Task: estimate the r2SCAN+rVV10 result for C14H15NO2 in Aea2.
Answer: formation energy per atom -0.13 eV atom⁻¹

Task: estimate the DFT (r2SCAN) result for the Pd-Ag-Bi compound Pd9AgBi2 in P4/mmm, No. 123.
Answer: formation energy per atom -0.19 eV atom⁻¹

Q: What does r2SCAN+rVV10 give for Rb3Ce3HfS8 in R-3m?
A: The formation energy per atom is -2.05 eV atom⁻¹.

Task: estimate the DFT (r2SCAN) result for La4Ni2Al5 in P2/m.
Answer: formation energy per atom -0.30 eV atom⁻¹

Q: What does r2SCAN+rVV10 give for AgTeO4 in P2/m, No. 10?
A: The formation energy per atom is -0.70 eV atom⁻¹.

Task: estimate the DFT (r2SCAN) result for Tl2PtF5 in Immm.
Answer: formation energy per atom -1.71 eV atom⁻¹

Task: estimate the r2SCAN+rVV10 result for TlInPo2 in I4/mcm, No. 140.
Answer: formation energy per atom -0.33 eV atom⁻¹

Task: estimate the DFT (r2SCAN) result for Zr4AlC2Sb in P-6m2.
Answer: formation energy per atom -0.81 eV atom⁻¹

Task: estimate the DFT (r2SCAN) result for Ti2PdCu3Al2 in P-4m2.
Answer: formation energy per atom -0.46 eV atom⁻¹

Task: estimate the DFT (r2SCAN) result for the La-Pd-Pt compound LaPd2Pt3 in P6/mmm, No. 191.
Answer: formation energy per atom -0.78 eV atom⁻¹

Task: estimate the DFT (r2SCAN) result for the Ho-Hg compound HoHg3 in P63/mmc, No. 194.
Answer: formation energy per atom -0.41 eV atom⁻¹

Task: estimate the r2SCAN+U result for KMn(CO3)(PO4) in P21, No. 4.
Answer: formation energy per atom -2.08 eV atom⁻¹